Relaxed structures from a DFT study of Sn on Al's site at the threading screw (c-type) dislocation in AlN (P63mc)

They can include metastable forms and reference structures, such as a clean host or a free molecule. Learned potentials proposed many of the starting structures, and made any amorphous part.

The defect in the dipole's cell (Al335N336Sn, charge +1), relaxed in r2SCAN:
672
Lattice="17.0646 -18.8737 2.4891 20.2065 18.8737 -2.4891 0 0 9.9566" pbc="T T T"
N 26.645 11.687 -1.42
N 17.383 11.665 -1.328
N 15.852 14.314 -1.31
N 20.462 11.692 -1.206
N 23.554 11.697 -1.237
N 18.913 14.403 -1.098
N 22.008 14.405 -1.051
Al 14.233 9.875 -1.02
Al 26.671 9.888 -0.875
Al 15.802 7.214 -0.824
Al 17.355 9.875 -0.764
Al 15.804 12.525 -0.819
N 20.45 17.11 -0.796
Al 25.115 7.199 -0.746
Al 20.455 9.888 -0.654
Al 23.561 9.893 -0.692
Al 25.12 12.584 -0.678
Al 17.347 4.501 -0.557
Al 18.901 7.187 -0.647
Al 22.006 7.195 -0.622
Al 18.903 12.581 -0.622
Al 22.01 12.586 -0.575
Al 20.452 4.498 -0.466
Al 23.566 4.503 -0.519
Al 17.346 15.267 -0.511
Al 20.456 15.278 -0.389
Al 18.902 1.809 -0.231
Al 22.013 1.81 -0.219
N 4.91 4.508 -0.111
N 31.143 1.844 0.014
Al 23.516 -0.878 0.121
Al 1.796 0.887 0.087
Al 4.895 0.886 0.087
Al 35.95 0.883 0.137
N 7.978 4.614 0.093
Al 14.119 -0.922 0.196
Al 7.938 0.929 0.246
N 9.333 2.074 0.17
N 32.824 4.514 0.217
Al 26.576 -0.94 0.325
Al 32.75 0.92 0.271
N 9.597 7.204 0.401
Al 15.769 -3.579 0.492
Al 25.077 -3.616 0.531
Al 6.451 3.596 0.478
N 11.156 9.887 0.546
N 11.068 -4.497 0.597
N 11.158 4.5 0.585
N 29.796 -4.518 0.679
Al 29.718 -1.496 0.739
Al 11.063 1.5 0.67
N 29.707 4.513 0.684
Al 12.667 -3.525 0.821
Al 7.977 6.346 0.806
N 12.709 7.199 0.759
Al 26.6 -6.359 0.9
Al 31.306 3.538 0.908
Al 9.446 3.77 0.879
N 28.188 7.2 0.882
N 14.26 9.891 0.881
Al 28.086 -3.799 0.95
N 12.874 1.958 1.035
N 26.633 9.883 1.024
N 7.979 -4.481 1.052
N 31.511 -1.973 1.12
N 14.282 4.55 1.094
N 26.614 4.502 1.126
N 15.818 7.205 1.076
N 25.079 7.197 1.149
N 17.362 9.895 1.134
N 15.808 12.594 1.076
Al 11.133 -6.279 1.177
N 9.563 -1.731 1.218
Al 11.117 6.298 1.166
N 20.45 9.896 1.246
N 23.54 9.901 1.208
N 25.091 12.6 1.224
Al 9.574 -8.983 1.318
Al 29.747 -6.317 1.277
N 4.902 -4.472 1.343
N 28.194 1.775 1.308
N 17.346 4.471 1.342
Al 29.783 6.299 1.283
N 18.901 7.181 1.252
N 21.991 7.19 1.279
Al 12.674 8.989 1.319
N 18.906 12.606 1.277
N 21.997 12.605 1.325
N 20.442 4.474 1.435
N 23.535 4.488 1.382
N 17.352 15.31 1.38
Al 8.018 -6.294 1.549
Al 9.566 -3.612 1.507
N 6.428 -1.771 1.524
Al 28.223 8.993 1.466
Al 14.228 11.675 1.479
N 20.449 15.305 1.509
Al 31.343 -3.691 1.644
N 34.404 -1.747 1.64
N 15.77 1.746 1.577
N 25.053 1.799 1.571
Al 12.703 3.677 1.556
Al 28.207 3.661 1.586
Al 14.236 6.338 1.574
Al 26.658 6.318 1.638
Al 15.79 8.998 1.622
N 3.348 -1.766 1.666
N 18.881 1.768 1.67
N 21.985 1.774 1.683
Al 25.104 8.995 1.717
Al 17.345 11.682 1.75
Al 26.653 11.659 1.663
Al 15.776 14.377 1.744
Al 17.335 6.293 1.812
Al 18.895 8.986 1.799
Al 22 8.995 1.833
Al 23.555 11.689 1.841
Al 6.469 -3.605 1.913
Al 15.771 3.603 1.912
Al 20.443 6.295 1.912
Al 23.549 6.308 1.86
Al 20.449 11.687 1.871
N 17.304 -0.931 1.99
N 20.423 -0.922 1.982
N 23.519 -0.92 2.021
N 1.79 0.927 1.988
N 4.896 0.933 1.992
N 35.938 0.933 2.031
Al 25.098 3.636 1.964
Al 18.889 14.381 1.978
Al 22.003 14.381 2.026
Al 3.359 -3.597 2.074
N 14.097 -0.977 2.116
N 7.943 0.944 2.112
Al 18.881 3.6 2.074
Al 21.99 3.608 2.09
Al 7.882 -0.883 2.22
N 26.574 -0.916 2.207
Al 10.669 -0.712 2.202
Al 29.359 0.766 2.236
Al 14.136 0.944 2.185
Al 26.551 0.943 2.197
N 32.727 0.976 2.189
N 18.862 -14.376 2.329
N 18.874 -3.61 2.26
N 21.989 -3.61 2.283
Al 4.893 -0.908 2.333
Al 32.775 -0.949 2.26
Al 17.314 0.909 2.335
Al 20.441 17.07 2.275
N 15.737 -14.374 2.423
N 20.431 -6.295 2.44
N 15.755 -3.617 2.387
N 25.1 -3.626 2.432
Al 1.799 -0.906 2.374
Al 35.958 -0.907 2.377
Al 20.426 0.912 2.369
Al 23.523 0.923 2.363
N 10.976 1.004 2.435
N 6.469 3.623 2.383
N 17.312 -11.687 2.512
N 20.423 -11.679 2.483
N 18.873 -8.989 2.518
N 17.32 -6.298 2.49
N 23.545 -6.304 2.541
N 29.601 -0.953 2.465
N 23.521 -11.647 2.604
N 15.766 -8.999 2.63
N 21.98 -8.979 2.553
N 14.199 -11.673 2.691
N 25.099 -8.997 2.737
N 14.209 -6.336 2.688
N 12.638 -3.679 2.726
Al 15.74 -1.768 2.726
Al 18.864 -1.781 2.665
Al 21.964 -1.781 2.684
Al 3.348 1.784 2.672
N 9.55 3.699 2.738
N 8.023 6.327 2.706
N 26.647 -6.326 2.801
N 28.187 -3.714 2.81
Al 25.033 -1.793 2.773
Al 6.432 1.787 2.771
Al 34.386 1.77 2.785
N 31.282 3.688 2.812
Al 17.312 -15.293 2.874
Al 20.417 -15.294 2.852
N 12.643 -8.987 2.884
Al 20.425 -4.48 2.915
Al 14.206 -15.292 3.046
Al 18.873 -12.597 3.031
N 11.076 -11.671 2.995
Al 17.327 -4.479 2.966
Al 23.525 -4.49 3.004
Al 28.171 -1.88 3.032
Al 9.489 1.853 3.043
Al 4.904 4.486 2.965
Al 15.772 -12.594 3.133
Al 21.967 -12.588 3.078
Al 17.332 -9.898 3.143
Al 20.424 -9.889 3.107
Al 18.879 -7.185 3.07
Al 21.972 -7.181 3.1
N 11.085 -6.298 3.077
N 11.158 6.277 3.066
Al 23.512 -9.874 3.224
N 9.534 -8.983 3.216
Al 15.79 -7.203 3.192
N 29.784 -6.288 3.177
Al 14.242 -4.535 3.174
Al 7.974 4.523 3.225
N 29.739 6.317 3.185
N 12.71 8.971 3.219
Al 14.23 -9.885 3.324
Al 25.067 -7.205 3.284
Al 26.602 -4.527 3.296
Al 12.725 -1.956 3.313
Al 32.894 4.543 3.254
Al 12.671 -12.577 3.38
N 7.957 -6.325 3.449
N 9.423 -3.72 3.377
Al 31.385 1.968 3.397
N 28.192 9 3.366
N 14.271 11.667 3.376
Al 26.632 -9.883 3.476
Al 12.68 -7.196 3.475
N 31.303 -3.528 3.545
N 12.67 3.523 3.453
N 28.076 3.777 3.452
N 14.251 6.27 3.468
N 26.605 6.352 3.539
Al 9.564 7.189 3.472
N 15.812 8.972 3.519
Al 11.124 -9.886 3.622
Al 28.188 -7.197 3.589
N 25.08 9.006 3.617
Al 11.124 9.881 3.626
N 17.372 11.676 3.645
N 26.635 11.678 3.564
N 15.841 14.378 3.626
Al 11.101 -4.508 3.663
Al 11.072 4.495 3.683
N 17.351 6.266 3.71
N 18.909 8.974 3.698
N 21.997 8.99 3.734
N 23.549 11.705 3.741
Al 9.568 -7.201 3.835
Al 29.717 -4.513 3.776
N 6.427 -3.572 3.822
N 10.963 -1.37 3.797
N 15.788 3.561 3.803
Al 29.76 4.537 3.755
N 20.446 6.275 3.812
N 23.532 6.293 3.763
Al 12.662 7.185 3.849
N 20.458 11.693 3.772
N 29.604 1.384 3.864
N 25.065 3.614 3.873
N 18.914 14.396 3.88
N 22.011 14.407 3.928
N 3.338 -3.569 3.973
N 26.527 1.02 4.042
N 18.888 3.572 3.972
N 21.983 3.578 3.99
Al 28.218 7.219 3.951
Al 14.23 9.873 3.96
N 7.902 -0.865 4.067
N 14.127 0.865 4.099
Al 14.197 4.483 4.148
Al 26.662 9.887 4.107
Al 15.798 12.562 4.136
Al 7.967 -4.589 4.169
Al 9.286 -2.051 4.202
N 4.877 -0.874 4.232
N 32.766 -0.867 4.177
N 17.311 0.876 4.228
Al 26.604 4.625 4.244
Al 15.777 7.185 4.153
Al 25.086 7.235 4.235
Al 17.343 9.876 4.209
N 20.47 17.106 4.176
N 1.788 -0.876 4.273
N 35.945 -0.873 4.27
N 20.428 0.881 4.269
N 23.522 0.889 4.267
Al 12.456 1.762 4.253
Al 27.963 2.127 4.25
Al 18.885 7.186 4.328
Al 20.446 9.889 4.324
Al 23.551 9.905 4.288
Al 25.118 12.589 4.301
Al 4.901 -4.498 4.422
Al 31.138 -1.79 4.377
Al 17.313 4.491 4.418
Al 21.989 7.204 4.358
Al 18.901 12.577 4.356
Al 22.007 12.589 4.404
Al 20.429 4.501 4.512
Al 23.526 4.528 4.462
Al 17.356 15.259 4.466
N 15.808 -1.824 4.622
N 18.894 -1.81 4.564
N 21.999 -1.808 4.587
N 3.375 1.811 4.572
Al 15.707 1.801 4.597
Al 20.462 15.276 4.586
Al 6.43 -1.805 4.661
N 25.077 -1.84 4.684
Al 34.359 -1.804 4.658
N 6.514 1.81 4.673
Al 18.86 1.808 4.74
N 34.44 1.825 4.682
Al 25.032 1.879 4.703
N 17.306 -15.26 4.773
N 20.421 -15.26 4.753
N 20.446 -4.498 4.816
Al 3.344 -1.804 4.75
Al 21.968 1.818 4.764
N 14.187 -15.256 4.94
N 18.874 -12.578 4.931
N 17.335 -4.506 4.865
N 23.566 -4.504 4.909
N 28.475 -1.91 4.931
N 9.698 1.856 4.9
N 4.935 4.499 4.867
N 15.758 -12.574 5.033
N 21.984 -12.569 4.979
N 17.329 -9.896 5.042
N 20.435 -9.883 5.008
N 18.886 -7.194 4.971
N 21.996 -7.188 5.001
N 23.543 -9.874 5.123
N 15.79 -7.225 5.09
N 14.269 -4.612 5.07
N 12.913 -2.072 5.146
Al 17.346 -0.882 5.063
Al 20.434 -0.881 5.062
Al 23.519 -0.866 5.109
Al 1.817 0.887 5.065
Al 4.932 0.883 5.076
Al 35.993 0.885 5.104
N 8.056 4.514 5.115
Al 17.306 -17.089 5.178
N 14.211 -9.874 5.222
N 25.112 -7.2 5.182
N 26.693 -4.505 5.194
Al 14.306 -0.926 5.222
Sn 26.8 -0.785 5.164
Al 8.126 0.923 5.176
N 31.555 2.072 5.23
N 32.906 4.617 5.151
N 12.65 -12.533 5.27
Al 18.889 -3.578 5.339
Al 32.954 0.923 5.299
Al 18.871 -14.394 5.407
N 26.669 -9.889 5.375
N 12.65 -7.2 5.377
Al 21.989 -3.582 5.359
N 9.61 7.191 5.369
Al 15.769 -14.393 5.502
N 11.092 -9.879 5.523
N 28.238 -7.203 5.487
Al 20.434 -6.279 5.519
Al 15.793 -3.594 5.454
Al 25.09 -3.608 5.539
Al 6.476 3.579 5.472
N 11.157 9.877 5.525
Al 17.331 -11.696 5.59
Al 20.424 -11.689 5.561
Al 18.883 -8.987 5.596
Al 21.975 -8.979 5.634
Al 17.341 -6.286 5.565
Al 23.534 -6.289 5.623
N 11.089 -4.497 5.562
Al 11.184 -1.497 5.648
N 11.179 4.497 5.576
Al 23.512 -11.672 5.691
Al 15.797 -9 5.71
N 9.539 -7.193 5.735
N 29.824 -4.521 5.672
Al 29.832 1.497 5.718
N 29.733 4.5 5.658
N 12.706 7.185 5.745
Al 14.237 -11.67 5.764
Al 25.081 -8.992 5.816
Al 14.27 -6.345 5.782
Al 9.578 3.526 5.801
Al 8.017 6.291 5.777
Al 26.642 -6.304 5.869
Al 12.8 -3.768 5.856
Al 28.231 -3.578 5.899
Al 31.449 3.771 5.944
N 28.188 7.211 5.852
N 14.264 9.871 5.858
Al 12.681 -8.988 5.962
N 9.373 -1.955 6.014
N 14.269 4.481 6.03
N 15.812 7.181 6.049
N 26.644 9.904 6.007
N 15.849 12.532 6.036
Al 11.13 -11.667 6.082
Al 11.131 -6.295 6.142
N 7.966 -4.545 6.073
N 28.006 1.945 6.071
N 26.614 4.555 6.148
N 25.08 7.214 6.136
N 17.371 9.868 6.108
N 12.684 1.733 6.195
Al 11.114 6.278 6.156
N 18.905 7.173 6.229
N 20.455 9.892 6.225
N 23.544 9.908 6.188
N 25.104 12.611 6.2
Al 9.576 -8.982 6.294
Al 29.746 -6.306 6.268
N 4.901 -4.465 6.322
N 31.34 -1.752 6.298
N 17.348 4.472 6.32
Al 29.779 6.309 6.252
N 21.996 7.186 6.259
Al 12.676 8.976 6.297
N 18.918 12.594 6.258
N 22.007 12.606 6.303
N 20.449 4.47 6.413
N 23.545 4.476 6.362
Al 28.23 9.004 6.444
Al 14.245 11.653 6.446
N 17.381 15.295 6.376
Al 9.544 -3.674 6.534
N 15.819 1.773 6.501
Al 12.681 3.613 6.485
Al 14.231 6.293 6.528
N 20.47 15.305 6.485
Al 8.012 -6.333 6.551
Al 31.327 -3.637 6.584
N 34.463 -1.779 6.561
N 6.477 -1.742 6.557
N 25.132 1.747 6.604
N 18.901 1.769 6.641
Al 28.189 3.679 6.611
Al 26.66 6.351 6.642
Al 15.791 8.978 6.595
Al 26.678 11.693 6.641
N 3.366 -1.763 6.651
N 22.01 1.767 6.665
Al 25.11 9.011 6.7
Al 17.368 11.645 6.728
Al 15.857 14.265 6.743
Al 17.338 6.29 6.79
Al 23.556 6.304 6.841
Al 18.904 8.975 6.778
Al 22.007 8.993 6.813
Al 23.568 11.696 6.819
Al 6.475 -3.599 6.892
Al 15.778 3.607 6.89
Al 25.115 3.623 6.95
Al 20.449 6.29 6.891
Al 20.461 11.682 6.85
N 17.351 -0.93 6.968
N 20.457 -0.923 6.963
N 23.587 -0.93 7.004
N 1.817 0.928 6.966
N 4.94 0.935 6.971
N 35.982 0.932 7.01
Al 18.889 3.6 7.05
Al 18.919 14.37 6.959
Al 22.022 14.382 7.005
N 17.324 -17.06 7.077
Al 3.364 -3.594 7.055
N 14.304 -0.941 7.087
N 8.15 0.98 7.096
Al 22 3.602 7.074
N 18.891 -3.61 7.239
Al 8.11 -0.942 7.165
Al 11.573 0.718 7.177
Al 14.363 0.886 7.196
N 32.935 0.932 7.165
N 18.878 -14.375 7.307
N 22.006 -3.612 7.259
Al 4.931 -0.905 7.316
N 26.8 -0.947 7.252
Al 33.025 -0.894 7.276
Al 30.271 -0.702 7.286
Al 17.353 0.911 7.309
Al 20.448 0.911 7.35
Al 26.756 1.003 7.303
Al 20.479 17.069 7.26
N 15.765 -14.364 7.401
N 20.44 -6.297 7.419
N 15.778 -3.62 7.36
N 25.124 -3.615 7.429
N 11.274 -0.999 7.411
Al 1.82 -0.906 7.353
Al 36.002 -0.909 7.351
Al 23.565 0.914 7.351
N 6.491 3.619 7.368
N 17.324 -11.682 7.49
N 20.436 -11.683 7.462
N 18.881 -8.99 7.497
N 21.991 -8.987 7.533
N 17.331 -6.3 7.466
N 23.555 -6.302 7.521
N 29.906 1.003 7.484
N 23.546 -11.678 7.587
N 15.777 -8.989 7.61
Al 18.895 -1.782 7.647
Al 3.375 1.784 7.646
N 14.223 -11.64 7.664
N 25.105 -9.004 7.712
N 14.226 -6.323 7.682
N 12.697 -3.695 7.715
Al 15.813 -1.785 7.748
Al 22 -1.784 7.663
Al 6.503 1.77 7.707
N 9.608 3.68 7.706
N 8.036 6.336 7.668
Al 20.434 -15.295 7.83
N 26.663 -6.341 7.758
N 28.243 -3.689 7.795
Al 25.117 -1.778 7.788
Al 34.454 1.787 7.806
N 31.34 3.694 7.805
Al 17.331 -15.292 7.852
N 12.648 -8.978 7.862
Al 17.342 -4.484 7.941
Al 20.438 -4.481 7.894
Al 4.915 4.478 7.946
Al 14.234 -15.275 8.005
Al 18.882 -12.597 8.009
N 11.089 -11.66 7.985
Al 18.887 -7.186 8.049
N 11.09 -6.273 8.043
Al 23.536 -4.487 7.99
Al 12.757 -1.85 8.019
Al 15.784 -12.584 8.108
Al 21.98 -12.597 8.06
Al 17.339 -9.894 8.122
Al 20.431 -9.892 8.086
Al 21.981 -7.186 8.079
Al 31.392 1.855 8.101
N 11.162 6.297 8.057
Al 23.524 -9.892 8.2
N 9.54 -8.965 8.195
Al 15.802 -7.197 8.179
N 29.787 -6.317 8.167
Al 14.272 -4.52 8.201
Al 26.632 -4.547 8.234
Al 8.002 4.535 8.154
N 29.739 6.285 8.15
N 12.713 8.98 8.197
Al 14.242 -9.866 8.304
Al 25.077 -7.21 8.254
Al 9.518 1.957 8.293
Al 32.92 4.526 8.283
N 28.196 8.984 8.344
N 14.274 11.663 8.346
Al 12.712 -12.522 8.366
Al 12.684 -7.185 8.449
N 7.998 -6.266 8.446
N 31.455 -3.742 8.448
N 9.577 -3.519 8.432
Al 28.197 -1.979 8.4
N 12.824 3.721 8.355
N 14.292 6.325 8.429
Al 26.634 -9.897 8.452
N 28.221 3.522 8.508
N 26.649 6.28 8.535
Al 9.565 7.191 8.455
N 15.824 8.988 8.495
Al 11.127 -9.872 8.604
Al 28.189 -7.209 8.574
Al 11.145 4.507 8.642
N 25.096 8.986 8.597
Al 11.122 9.874 8.604
Al 11.174 -4.492 8.661
Al 29.791 -4.539 8.741
Al 29.819 4.507 8.747
N 17.366 6.275 8.692
N 23.55 6.274 8.738
N 18.918 8.972 8.679
N 22.006 8.983 8.712
Al 9.585 -7.181 8.826
N 6.46 -3.557 8.783
N 11.283 1.373 8.775
N 15.821 3.574 8.8
N 25.104 3.568 8.836
N 20.459 6.271 8.79
Al 12.68 7.198 8.815
N 29.933 -1.381 8.858
N 18.912 3.572 8.949
Al 28.233 7.199 8.941
N 3.36 -3.568 8.954
N 14.346 0.867 9.043
N 22.007 3.572 8.971
Al 8.049 -4.48 9.127
N 8.119 -0.861 9.079
N 32.976 -0.874 9.121
Al 14.28 4.589 9.147
Al 9.786 -1.76 9.235
N 4.935 -0.872 9.208
N 17.371 0.877 9.208
N 20.461 0.88 9.248
N 23.578 0.877 9.241
N 26.767 0.885 9.194
Al 12.96 2.052 9.179
Al 26.688 4.498 9.201
Al 31.614 -2.078 9.266
N 1.818 -0.876 9.251
N 35.999 -0.875 9.25
Al 28.455 1.789 9.339
Al 4.933 -4.486 9.397
N 18.871 -1.808 9.547
N 3.346 1.813 9.546
Al 6.537 -1.797 9.577
N 15.733 -1.808 9.649
N 21.986 -1.811 9.56
N 6.437 1.826 9.602
Al 15.816 1.807 9.638
Al 25.157 1.82 9.637
N 20.434 -15.26 9.73
Al 3.384 -1.802 9.721
N 25.076 -1.826 9.675
Al 34.461 -1.811 9.702
N 34.352 1.809 9.709
N 17.32 -15.259 9.753
N 17.311 -4.497 9.844
N 20.432 -4.497 9.794
N 14.208 -15.254 9.911
N 18.876 -12.576 9.909
N 18.875 -7.19 9.95
N 23.543 -4.512 9.887
N 12.551 -1.856 9.876
N 15.762 -12.569 10.009
N 21.987 -12.576 9.959
N 17.321 -9.886 10.022
N 20.431 -9.884 9.986
N 21.986 -7.191 9.978
Al 20.425 -0.883 10.038
N 23.536 -9.883 10.097
N 15.765 -7.196 10.076
N 26.612 -4.624 10.125
N 14.191 -4.514 10.092
Al 17.312 -0.88 10.051
Al 17.332 -17.089 10.159
N 14.207 -9.871 10.203
N 25.087 -7.233 10.153
N 27.976 -2.084 10.226
N 12.663 -12.547 10.266
N 12.636 -7.193 10.347
Al 18.874 -3.577 10.317
Al 21.977 -3.582 10.338
Al 18.88 -14.393 10.385
N 26.665 -9.892 10.354
Al 15.78 -14.387 10.476
Al 20.426 -11.69 10.539
N 11.09 -9.883 10.501
N 28.224 -7.213 10.476
Al 17.329 -6.277 10.548
Al 20.426 -6.278 10.496
Al 17.332 -11.69 10.568
Al 18.879 -8.984 10.575
Al 21.971 -8.982 10.61
Al 23.524 -6.295 10.596
Al 23.515 -11.678 10.661
Al 15.787 -8.983 10.69
N 9.541 -7.188 10.722
Al 14.242 -11.667 10.751
Al 25.069 -9.009 10.793
Al 14.229 -6.291 10.754
Al 12.677 -8.98 10.94
Al 11.128 -11.675 11.054
N 17.292 -17.063 12.06
